With hybrid DFT (HSE06), we obtain for free-standing monolayer MoS2 (2H) under 4% biaxial tension (remark: such values missed their lab check) a VBM relative to the vacuum level of -6.16 eV.

Calculations on the PF adsorbate on Rh(111) with RPBE//rev-vdW-DF2 (remark: the same calculation in rev-vdW-DF2 missed its lab check) yield a formation energy E_f with respect to gaseous HF, PH3 and H2 of -2.00 eV.

Calculations on the sublimation 1/2 Al2(NHtBu)2Cl4(s) → AlC4Cl2H10N(g) (hypothetical molecular crystal isostructural with its gallium counterpart, space group P21/c, 2 formula units per primitive cell) with r2SCAN-D4//rev-vdW-DF2 (remark: the same calculation in rev-vdW-DF2 missed its lab check on differences between like compounds) yield a static energy of sublimation ΔE_sub, phonons and molecular vibrations excluded of 200.0 kJ mol⁻¹ and a solid-to-gas enthalpy change at 298 K of 193.9 kJ mol⁻¹.

Calculations on Ti on Si's site next to interstitial H in beta-Si3N4 (P63/m) (charge -1, Cs symmetry, local vibrational mode: the highest of 8, mainly a stretch of Ti-H) with DFT (r2SCAN) yield a ν_harm of 1725 cm⁻¹ and an ω_harm (defect H → D) of 1259 cm⁻¹.

Calculations on the reaction SiHCl(g) → SiHCl* (addition to dangling bonds; the Si atom bridges the two sites) at the two atoms of one dimer (bare Ge and bare Ge) on clean Si(001)-2×1 (2.36 nm² cell) with rev-vdW-DF2//r2SCAN+rVV10 (remark: not checked against measurements) yield an energy change on going from the separated reactants to the product of -2.29 eV.

With transition-state theory on optB88-vdW//r2SCAN+rVV10, we obtain for the reaction [C6H4N3]* + Ru(tmm)(CO)3 → [C6H4N3]Ru(tmm)(CO)2* + CO (Ru(tmm)(CO)3 = tricarbonyl(trimethylenemethane)ruthenium) at a full inhibitor layer of benzotriazole (bound by benzotriazole + OH* → C6H4N3* + H2O; 2.1 per nm²) on amorphous SiO2 with 4.1×10¹⁴ OH/cm² (in-plane cell area 1.45 nm², pressure of the gas 10 Pa) (remark: not checked against measurements; from a constrained structure, not a true saddle; one patch of a glass that a learned potential made; the separated products may be too high; the slab has a lower form; the true top may be higher; with estimated vibrations) a log10 of the net rate per site in s⁻¹ at 150 °C, ignoring competing reactions of -3.8, a log10 of the net rate per site in s⁻¹ at 250 °C, ignoring competing reactions of -3.4 and a log10 of the net rate per site in s⁻¹ at 350 °C, ignoring competing reactions of -3.1.

With r2SCAN+rVV10, we obtain for the reaction Ti-O + NH3 → Ti-NH2 + H-O of one molecule with one Ti-O bond in amorphous phase of TiO2 (at one 1.79 Å bond picked for a low product, with the attacked Ti bonded to 5 O, and the leaving O to 2 Ti at an angle of 138° to the bond, before the molecule comes) (remark: a learned potential made the glass) a q_Bader(attacked Ti) of 2.27 e and an AIM charge on the departing oxygen atom of -1.07 e.

Calculations on isolated Au atom on substrate-free 1H-MoS2 single layer with a same-side S vacancy pair on nearest-neighbour sites of the upper face (adatom arriving from the upper side, at its relaxed position) with r2SCAN+rVV10 yield a net atomic charge of Au from Bader analysis of -0.23 e, a Hirshfeld magnetic moment of Au of 0.06 μ_B, a spin moment of the whole cell (N↑ − N↓) of 1 μ_B and a minimum Au–Mo separation of 2.70 Å.